DFT results

Formula; Case; Method; Remark; Result
the gas-phase dissociative ionization e⁻ + Co(NMe2) → Co⁺ + NMe2 + 2 e⁻; -; PBE0-D3(BJ)//ωB97X-D3(BJ); "not checked against measurements; a ground state's spin is unsure; an electronic state is unsure"; thermochemical threshold at 0 K 9.81 eV
SiH₃CH₃ adsorbed on the Mo (110) facet; -; rev-vdW-DF2; some starts fell apart, so it may be short-lived; "adsorption-induced change in zero-point energy -0.05 eV; adsorbate net charge from Bader charge analysis -0.57 e; work function change upon adsorption at one adsorbate per 1.12 nm² -0.29 eV; highest harmonic vibrational frequency of the adsorbate 3024 cm^-1"
the gas-phase dissociative electron attachment e⁻ + As(OMe)3 → As(OMe)2 + OCH3⁻; -; r²SCAN-D4//ωB97X-D3(BJ); not checked against measurements; thermochemical threshold at 0 K 1.71 eV
α-cristobalite SiO2(101) with 4.9 single silanols per nm²; "C atom (in a molecule with no bond to the surface; bonded to 2 C and Si) of intact adsorbed SiPh(OMe)3, coverage 0.61 per nm²"; r²SCAN ΔSCF on r²SCAN+rVV10 geometries; its lab check passed, but had no case like this; BE(C 1s) relative to E_vac of the surface prior to adsorption (single-line experimental calibration) 290.39 eV
amorphous InGaZnO₄; "O atom (bonded to 1 In, 1 Ga and 2 Zn; 3.05 Å from the defect) at interstitial H (charge -1; as H on metal; nearest metals Zn at 1.6 Å, Zn at 1.8 Å, Ga at 2.6 Å, Zn at 2.7 Å and In at 3.2 Å)"; r2SCAN meta-GGA; "such values missed their lab check; a learned potential made the glass; usually not the lowest form at this charge"; "electric quadrupole coupling constant C_Q of the O-17 nucleus 2.82 MHz; electric field gradient asymmetry parameter 0.49"
fivefold site on the (011̄2) surface of GaF₃; reaction Ga* + 3 F* + 3 HCOOH(g) → Ga vacancy + Ga(HCOO)3(g) + 3 HF(g) at a top Ga atom (originally bonded to 5 F), 2.01 nm² slab cell; HSE06-D3(BJ)//r²SCAN+rVV10; r2SCAN+rVV10 missed its lab check on which materials etch; overall energy of reaction per atom etched 3.64 eV
amorphous indium-gallium oxide (1:2 In:Ga); "O atom (bonded to 1 In and 2 Ga; 2.42 Å from the defect) at an O vacancy (charge 0; the missing O was bonded to 4 Ga; nearest metals Ga at 1.8 Å, Ga at 2.1 Å, Ga at 2.3 Å, Ga at 2.3 Å and Ga at 3.2 Å)"; LAK on r²SCAN geometries; "such values missed their lab check; a learned potential made the glass"; electric quadrupole coupling constant C_Q of the O-17 nucleus 3.83 MHz
magnesium and zirconium co-doped GaN, rocksalt phase, at 16.7% and 16.7% of the cation sites, respectively; fully relaxed Ga₃₂Mg₈Zr₈N₄₈ supercell, one special quasi-random structure; r²SCAN+rVV10; -; V per cation 20.06 Å³
amorphous mixed oxide of indium, gallium and zinc in the atomic proportions 3:2:1; O atom (bonded to 2 In, 1 Ga and 1 Zn at 1.82 to 2.34 Å), pristine structure from quench run 1; r²SCAN with semicore states; "such values missed their lab check; a learned potential made the glass"; electric quadrupole coupling constant C_Q of the O-17 nucleus -3.09 MHz
reaction CH₂FCH₂(g) + e⁻ → CH₂FCH⁻(g, weakly bound fragment complex) + H(g); parent molecule: 2-fluoroethyl radical; ωB97M-V//ωB97X-D3(BJ); not checked against measurements; thermochemical threshold at 0 K 2.62 eV
CHNH(ads) → HCN(ads) + H(ads) on Si-terminated tetragonal MoSi₂(112); -; harmonic transition-state theory on optB88-vdW//rev-vdW-DF2; "the same calculation in rev-vdW-DF2 missed its lab check on barriers; the surface itself rearranges"; log10(k_rev/s⁻¹) at 300 °C, per site at unit coverages 0.8
fully OH-covered 4H-SiC(0001) with one OH on each top Si site; reaction O-H* + RuO4 → O-RuO3(OH)*, in-plane cell area 0.98 nm²; r²SCAN+rVV10; "not checked against measurements; on the hexagonally stacked one of this polytype's two terraces; the path was followed in a higher electronic state"; ΔE_r for forming the adsorbed products from the non-interacting reactants 0.75 eV
bulk GaN (P63mc) in which silicon occupies 2.78% of the nitrogen positions (impurity density 1.2×10²¹ cm⁻³); non-SOC calculation, ordered array of neutral impurities, host at its undoped r2SCAN lattice constants; r2SCAN meta-GGA; "not checked against measurements; the valence band edge is ill-defined"; "theoretical mean energy of the lowest minority-spin impurity band in the gap (above the valence band edge) 0.77 eV; theoretical bottom of the lowest minority-spin impurity band in the gap (above the valence band edge) 0.57 eV; theoretical top of the lowest minority-spin impurity band in the gap (above the valence band edge) 1.41 eV; fractional occupancy of the lowest in-gap impurity band in the minority spin channel 94 %; share on Si of the lowest minority-spin impurity band in the gap 22 %; percentage of the lowest-energy minority-spin dopant-induced gap band residing on atoms next to silicon 29 %"
originally bare a-HfO₂ slab with 10.0 S atoms/nm² substituted on O sites; reaction O(surface) + H2S(g) → S(surface) + H2O(g), 1.20 nm² slab cell; r²SCAN+rVV10; "not checked against measurements; a rebuilt layer, which a real surface needn't reach; one patch of a glass that a learned potential made; the slab may be too thin"; "mean reaction energy between zero coverage and this coverage 0.53 eV; mean ΔE_rxn from 7.5 nm⁻² up to this coverage 0.97 eV"
one Sn atom adsorbed on free-standing monolayer h-BN perforated by a six-atom (one-ring) hole; adsorbed state, relaxed; r²SCAN+rVV10; -; "q_Bader(Sn) 0.94 e; local magnetic moment on the Sn atom from Hirshfeld partitioning 0.00 Bohr magnetons; spin moment of the whole cell (N↑ − N↓) 0 Bohr magnetons; nearest-neighbor Sn–N distance 2.06 Å"
wurtzite AlN with In on 8.33% of the cation sites; (0001) film at -3% biaxial strain, one quasi-random Al44In4N48 cell, single domain; GGA-PBEsol; not checked against measurements; "elastic stiffness constant C11 408 GPa; elastic stiffness constant C12 174 GPa; elastic stiffness constant C13 112 GPa; elastic stiffness constant C33 426 GPa; elastic stiffness constant C44 90 GPa"
anatase TiO₂; Al(Ti)–V(O) pair, most stable configuration of each charge state; HSE06 hybrid DFT; not checked against measurements; "lowest of the three principal elastic dipole components, charge +1, Fermi level pinned to the VBM (positive = lattice dilation) -1.5 eV; intermediate principal double-force moment of the defect (elastic dipole, positive = expansive), charge +1, Fermi level at the top of the valence band 6.4 eV; P_1 in the +1 charge state for E_F = E_v (elastic dipole principal values ordered P_1 ≥ P_2 ≥ P_3, positive for dilatation of the crystal) 12.7 eV"
WOF₄* + AlH₂* → WOF₃* + AlH₂F* on W(110); -; r²SCAN+rVV10//rev-vdW-DF2; this method puts whole depositions too far uphill; reaction energy at infinite separation of the adsorbed species -1.84 eV
the gas-phase reaction Ti(SiCl3)Cl3 → TiCl3 + SiCl3; -; PBE0-D3(BJ); -; "Ti-Si bond length to the leaving ligand in the reactant 2.553 Å; total bond order to the leaving ligand (Wiberg-Mayer analysis) 0.77; relaxed force constant of the bond that breaks 128 N/m; q_Bader(leaving ligand) in the reactant -0.23 e; vertical bond dissociation energy, electronic energy only 175 kJ mol⁻¹"
one Ta atom on free-standing monolayer 1H-MoTe2 with one Mo vacancy; -; HSE06+rVV10 on r²SCAN+rVV10 geometries; "not checked against measurements; a trap on the path costs more to leave; leaving the opening costs more"; through-sheet diffusion barrier from where the atom lands 0.01 eV
loss of one H atom from adsorbed CH₃N to the Rh(111) surface, leaving CH₂N* and H*; -; RPBE//rev-vdW-DF2; not checked against measurements; reaction energy at infinite separation of the adsorbed species 0.35 eV
amorphous mixed oxide of indium, gallium and zinc in the atomic proportions 4:2:3; "In atom (bonded to 5 O; 3.70 Å from the defect) at interstitial H (charge +1; as a hydroxyl; nearest metals Zn at 2.3 Å, Zn at 2.6 Å, Zn at 2.7 Å, In at 2.8 Å and In at 2.8 Å)"; HSE06 on r²SCAN geometries; "such values missed their lab check, which had only other elements; a learned potential made the glass"; ¹¹⁵In NQCC (C_Q) 132 MHz
amorphous Si3N4 with 4.3 NH2 and 4.3 NH per nm², carrying the product of RuO4 → RuO4* (with new covalent bonds); reaction RuO2(μ-O)2* + H2 → (RuO2(μ-O)2·H2)* (with its H-H bond parted), 1.16 nm² supercell, gas pressure 10 Pa; transition-state theory on rev-vdW-DF2//r²SCAN+rVV10; "not checked against measurements; a spin crossing wasn't calculated; its edge-sharing tetrahedra may be unusually reactive; one patch of a glass that a learned potential made; the precursor's own reaction is doubtful; the slab has a lower form"; "Arrhenius E_a of the reaction from the adsorbed state at 250 °C 0.50 eV; log10 of the rate constant from the adsorbed state in s⁻¹ at 250 °C 5.5; log10 k_r (reverse reaction, k_r in s⁻¹) at 250 °C -8.4; log10 of the fraction of impinging molecules that react at 250 °C -7.5"
Cl at the coincidence interface of Cu(111) with Ti-terminated TiN(111); one solute atom per 0.66 nm², matched at 4:3 surface cells, rotated by 30°, TiN strained by -2.4% and -2.4%; RPBE; "not checked against measurements; an idealized interface, with no sites tried inside the TiN"; impurity segregation energy from substitutional solution in bulk copper, energetically most favourable site (negative if bound) -1.01 eV